DFT results

| compound | system | theory | remark | result |
|---|---|---|---|---|
| SiO₂(101) (α-cristobalite, OCH₃ coverage 4.9 nm⁻²) | reaction C-H* + RuO4 → C-(RuO4·H)*, in-plane cell area 1.63 nm² | r²SCAN+rVV10 | not checked against measurements | E(adsorbed products) − E(separated reactants), with the surface annealed -1.71 eV |
| hydroxylated monoclinic ZrO2(-111), with 4.5 bridging OH per nm², carrying the product of O-H* + Ru(PhEt)(Et-chd) → O-Ru(PhEt)(Et-chd·H)* | reaction Ru(PhEt)(Et-chd·H)* + H2 → RuH(PhEt)* + Et-chd·H2, in-plane cell area 1.33 nm² | r²SCAN+rVV10 | not checked against measurements | final-state energy with products adsorbed, relative to reactants at infinite separation -0.35 eV; reaction energy from the separated reactants to the separated products -0.23 eV; ΔE_des (gaseous product) 0.13 eV |
| bare Ru(0001) | reaction [C6H6N]* + Hf(MeCp)2Me2 → Me* + [C6H6N]Hf(MeCp)2Me* (Hf(MeCp)2Me2 = dimethylbis(methylcyclopentadienyl)hafnium) at a full inhibitor layer of aniline (bound by aniline → C6H6N* + ½ H2; 1.9 per nm²), 1.57 nm² cell | rev-vdW-DF2//r²SCAN+rVV10 | not checked against measurements | final-state energy with products adsorbed, relative to reactants at infinite separation -1.36 eV |
| amorphous HfO₂ surface with an OH density of 6.7 nm⁻² | reaction [C3H4F3S]* + HfCl4 → Cl* + [C3H4F3S]HfCl3 at a full inhibitor layer of CF3C2H4SH (bound by CF3C2H4SH + OH* → C3H4SF3* + H2O; 3.3 per nm²), in-plane cell area 1.19 nm² | ωB97M-V//r²SCAN+rVV10 | not checked against measurements; in the adsorbed product the ligand only bridges to the surface; one patch of a glass that a learned potential made | final-state energy with products adsorbed, relative to reactants at infinite separation -1.28 eV |
| model of the native oxide film on cobalt, wurtzite CoO(0001) with bridging OH at a surface density of 5.7 nm⁻² | reaction O-H* + HfCl4 → O-HfCl3* + HCl at a full inhibitor layer of butylphosphonic acid (bound by BuPO3H2 → PC4H10O3* + H*; 2.8 per nm²), in-plane cell area 1.40 nm² | rev-vdW-DF2//r²SCAN+rVV10 | not checked against measurements; other bonds change too; this method nearly closes the oxide's gap | final-state energy with products adsorbed, relative to reactants at infinite separation -1.43 eV; reaction energy from the separated reactants to the separated products -1.10 eV |
| β-Si₃N₄(0001) with 6.0 OH/nm² and 6.0 NH/nm² | reaction O-H* + Ru(C6H6)(chd) → O-Ru(chd)(C6H6·H)* (Ru(C6H6)(chd) = (benzene)(1,3-cyclohexadiene)ruthenium), in-plane cell area 1.50 nm² | r²SCAN+rVV10 | not checked against measurements; the slab has a lower form | final-state energy with products adsorbed, relative to reactants at infinite separation 0.26 eV |
| Cu(111) (clean surface) | reaction C2H2N3* + H2 → triazole + H* at a full inhibitor layer of 1,2,4-triazole (bound by triazole → C2H2N3* + ½ H2; 5.4 per nm²), in-plane cell area 1.48 nm² | RPBE//r²SCAN+rVV10 | r2SCAN+rVV10 missed its lab check on layers' densities and losses | final-state energy with products adsorbed, relative to reactants at infinite separation 0.08 eV; reaction energy from the separated reactants to the separated products -0.80 eV; ΔE_des (gaseous product) -0.88 eV |
| a-Al₂O₃ at 7.2 OH nm⁻² with surface-bound O-Ru(EtCp)* from the Ru(EtCp)(dmpd) + O-H* ligand-exchange step with Hdmpd elimination | reaction Ru(EtCp)* + H2 → RuH* + EtCpH, in-plane cell area 1.11 nm² | rev-vdW-DF2//r²SCAN+rVV10 | not checked against measurements; one patch of a glass that a learned potential made; the reference surface relaxed to a lower form; the slab has a lower form | reaction energy from the separated reactants to the separated products 3.75 eV; net reaction energy with reactants and products at infinite separation and the surface annealed 3.49 eV |
| W(110) (clean surface) | reaction [C4H9S]* + MoOCl4 → Cl* + [C4H9S]MoOCl3* at a full inhibitor layer of butanethiol (bound by BuSH → C4H9S* + ½ H2; 6.1 per nm²), in-plane cell area 1.48 nm² | r²SCAN+rVV10 | not checked against measurements | final-state energy with products adsorbed, relative to reactants at infinite separation -0.98 eV; reaction energy from the separated reactants to the separated products 2.06 eV |
| bare TiN(100) surface | reaction SiMe2(C2H4CF3)(NMe2) → SiMe2(C2H4CF3)* + NMe2* (SiMe2(C2H4CF3)(NMe2) = (dimethylamino)dimethyl(3,3,3-trifluoropropyl)silane), in-plane cell area 1.16 nm² | RPBE//r²SCAN+rVV10 | not checked against measurements | final-state energy with products adsorbed, relative to reactants at infinite separation 1.95 eV |
| θ-TaN(0001), with a full layer of NH in the places of the next N | reaction N-H* + MoO2Cl2 → N-MoOCl2(OH)*, 0.89 nm² cell | optB88-vdW//r²SCAN+rVV10 | not checked against measurements; a structure isn't fully relaxed; its electronic state is in doubt | E(adsorbed products) − E(separated reactants), with the surface annealed -1.28 eV |
| amorphous MoO₃ with 4.1 OH/nm² (model of the native oxide on Mo) | reaction O-H* + Ru(EtCp)2 → O-Ru(EtCp)* + EtCpH (Ru(EtCp)2 = bis(ethylcyclopentadienyl)ruthenium) at a full inhibitor layer of butylphosphonic acid (bound by BuPO3H2 + OH* → PC4H10O3* + H2O; 3.4 per nm²), less one molecule per cell,, in-plane cell area 1.46 nm² | rev-vdW-DF2//r²SCAN+rVV10 | not checked against measurements; one patch of a glass that a learned potential made; the reference layer relaxed to a lower form | reaction energy from the separated reactants to the separated products 0.95 eV |
| non-crystalline RuO₂ skin on Ru(0001) carrying 3.8 OH groups per nm² (native oxide of ruthenium, modelled) | reaction C4H9S* → C4H8 + S* + H* at a full inhibitor layer of butanethiol (bound by BuSH + OH* → C4H9S* + H2O; 3.8 per nm²), in-plane cell area 1.57 nm² | r²SCAN+rVV10 | this method missed its lab check on layers' densities and losses; one patch of a glass that a learned potential made | reaction energy to the adsorbed products 0.99 eV; E_rxn, separated final state 1.65 eV; ΔE_des (gaseous product) 0.66 eV |
| Mo(110) (clean surface) | reaction MoF6 → MoF4* + F* + F* at a full inhibitor layer of aniline (bound by aniline → C6H6N* + ½ H2; 2.6 per nm²), less one molecule per cell,, in-plane cell area 1.54 nm² | r²SCAN+rVV10 | not checked against measurements | final-state energy with products adsorbed, relative to reactants at infinite separation -4.56 eV |
| bare W₂N(001) with the tetragonal β-Mo₂N structure | reaction Ru(tmm)(CO)3 → C7H5O3Ru* + H* (by C-H scission, on the surface's metal atoms; Ru(tmm)(CO)3 = tricarbonyl(trimethylenemethane)ruthenium), in-plane cell area 1.46 nm² | RPBE//r²SCAN+rVV10 | not checked against measurements; its electronic state is in doubt; the slab has a lower form | E(adsorbed products) − E(separated reactants), with the surface annealed -1.59 eV |